First-principles data

ZnSnSb2 in I-42d, at 4 GPa | DFT-PBEsol (remark: without LO-TO splitting) | ω_max(Γ) 232 cm-1